Calculated properties

* zinc-blende CdTe, point defect Au<sub>Cd</sub>: DD-RSH-CAM (remark: spin-orbit coupling matters here, and is left out; less sure for a partly filled d or f shell; this method missed its lab check) ε(0/-) − E<sub>v</sub> 0.49 eV, E<sub>c</sub> − ε(0/-) 1.47 eV; vs lab value: CdTe (F-43m): defect level above the valence band = 263 meV (for Au, acceptor on Cd site, 1s3/2 ground state)
* reaction Ru(EtCp)(dmpd)* → Ru(EtCp)* + dmpd* on Ru(0001) precovered with 1.3 dmpd per nm², 1.59 nm² cell, dmpd: 2,4-dimethylpentadienyl: harmonic transition-state theory on rev-vdW-DF2 (remark: this method missed its lab check on clean surfaces' barriers; only an estimate, as no saddle converged; may be too fast, as any rise to the separated fragments isn't counted) log₁₀ of the forward rate constant k<sub>f</sub> (s⁻¹) at 200 °C 1.8, log₁₀ of the forward rate constant k<sub>f</sub> (s⁻¹) at 300 °C 3.5, log₁₀ of the forward rate constant k<sub>f</sub> (s⁻¹) at 400 °C 4.7
* diamond cubic Si, point defect Mn<sub>i</sub>, charge +2, spin 5/2, about Td symmetry, nucleus: Si with 4 Si at 2.35 to 2.36 Å, 4.54 Å from the atom with the most spin, mean of 12 alike: DFT-HSE06 (remark: the isotropic part lacks core polarization) Si-29 contact hyperfine constant -1.06 MHz, anisotropic ²⁹Si hyperfine constant b (A∥ = a + 2b) -0.24 MHz
* vdW heterobilayer (top layer SnSe<sub>2</sub>, bottom layer ZrSe<sub>2</sub>, 0° twist, AbC AbC stacking), atomic planes listed from the bottom, A/B/C for anions, layers strained to share one in-plane unit cell: HSE06 on r2SCAN+rVV10 geometries (remark: not checked against measurements) calculated bandgap energy 1.10 eV
* gallium zinc oxide (amorphous, 2 Ga per 1 Zn), O atom (bonded to 2 Ga and 1 Zn; 3.31 Å from the defect) at an O vacancy holding one H (charge -1; as H on metal; the missing O was bonded to 2 Ga and 1 Zn; nearest metals Ga at 1.4 Å, Zn at 1.5 Å, Ga at 2.1 Å, Zn at 3.1 Å and Ga at 3.3 Å): LAK on r2SCAN geometries (remark: such values missed their lab check; a learned potential made the glass; metals trap two of the electrons, and in HSE06 such forms are almost never as stable as charge +1) ¹⁷O C_Q 4.07 MHz
* electron-attachment-induced dissociation of gaseous SiCl<sub>2</sub>·THF into SiCl·THF and a free Cl⁻ ion, thf: tetrahydrofuran: ωB97M-V//ωB97X-D3(BJ) (remark: not checked against measurements) E<sub>th</sub> (thermochemical, 0 K) 0.97 eV
* amorphous In-Ga-Zn oxide (In:Ga:Zn = 1:1:2), O atom (neighbours Zn at 1.88 Å (which has 4 O), Zn at 1.94 Å (4 O), Zn at 2.00 Å (4 O); 1.52 Å from the defect) at an O vacancy holding one H (charge -1; as H on metal; the missing O was bonded to 1 Ga and 2 Zn; nearest metals Zn at 1.6 Å, Zn at 1.9 Å, Ga at 2.0 Å, Zn at 2.9 Å and Ga at 3.3 Å): DFT-r2SCAN (remark: such values missed their lab check; a learned potential made the glass; it may ionize in a larger cell; metals trap two of the electrons, and in HSE06 such forms are almost never as stable as charge +1) ¹⁷O C_Q 5.19 MHz, quadrupolar asymmetry parameter η<sub>Q</sub> 0.41
* gaseous SeMe(vinyl), name: methyl(vinyl)selenium: CCSD(T)//ωB97X-D3(BJ) (remark: not checked against measurements) vertical ionization energy 8.26 eV, adiabatic ionization potential 8.14 eV
* Al3Ti (space group I4/mmm), interstitial Al, Al-Al dumbbell on Al's site, oriented about ⟨001⟩, D022 structure: r2SCAN + dilute-defect thermodynamics (remark: not checked against measurements; uses lower magnetic states in which it wasn't relaxed) apparent defect formation energy at 300 °C, stoichiometric composition 2.26 eV, effective formation energy at 300 °C with 0.2 at.% excess Al 1.92 eV, effective formation energy at 300 °C with 0.2 at.% excess Ti 2.59 eV
* gas-phase dissociation W(iPr)Cl5⁻ → W(iPr)Cl4 + Cl⁻: ωB97M-V//ωB97X-D3(BJ) (remark: not checked against measurements; far from the other functionals) dissociation energy (T = 0 K) 2.08 eV
* CH<sub>2</sub>C/Mo(321) adsorption system: rev-vdW-DF2 d<sub>min</sub>(C–Mo), adsorbate C to surface Mo 2.06 angstrom, d<sub>min</sub>(H–Mo), adsorbate H to surface Mo 2.16 angstrom, C-C bond length of the adsorbed species 1.46 angstrom, maximum C-H bond length within the adsorbate 1.14 angstrom
* WOCl<sub>4</sub>/(2×2)-O/Ir(111) with a quarter monolayer of fcc-site O, coverage 0.98 per nm², reacted: split into WOCl3 (on Ir and O) and Cl (on Ir), 1 W-Cl bond opened: vdW-DF2 (remark: not checked against measurements; other products may be lower) reactive chemisorption energy, gas-phase reference (negative = exothermic) -1.92 eV
* the gas-phase reaction Ga(NEtMe)3 → Ga(NEtMe)2 + NEtMe: ωB97M(2)//PBE0-D3(BJ) (remark: not checked against measurements) enthalpy of bond dissociation at 298 K 313.9 kJ/mol
* bare copper(100), reaction aniline → C6H6N* + H* (by C-H scission), 1.01 nm² supercell: r2SCAN+rVV10 transition-state Bader charge of the reacting Cu atom 0.18 e, transition-state Bader charge of the reacting C atom -0.26 e, transition-state Bader charge of the reacting H atom -0.07 e
* the gas-phase dissociative electron attachment e⁻ + MoCl5(NHtBu) → MoCl4(NHtBu) + Cl⁻: ωB97M-V//ωB97X-D3(BJ) (remark: not checked against measurements; far from the other functionals; the neutral has a lower form) E<sub>th</sub> (thermochemical, 0 K) -2.63 eV
* 3C-SiC, point defect As<sub>C</sub>, N<sub>defect</sub> = 1e20 cm^-3, charge state +1, free-carrier scattering omitted: r2SCAN + T-matrix and Boltzmann transport (remark: this method missed its lab check on dopants that give free carriers; the defect's scattering is probably a little low; may not be converged in the phonon mesh) lattice thermal conductivity reduction at 300 K 55 %, increase in thermal resistivity at 300 K 2.5 m K/kW